DFT results

CaTiSb2 (R3m), (11-20) surface plane, thickness t = 8.1 Å / MGGAC (remark: doubtful: the gap is so narrow that the bands may be crossed or inverted) / calculated bandgap energy 0.10 eV